With r²SCAN, we obtain for AgGeSbSe3 in Cc a volume of 25.7 Å^3/atom.